First-principles data

Within rev-vdW-DF2, Sn$_{2}$TiS$_{6}$ (P$\bar{3}$1m) is found to have a mean density of states in a window of roughly ±0.2 eV centred on E$_{F}$ of 0.167 states/eV per atom.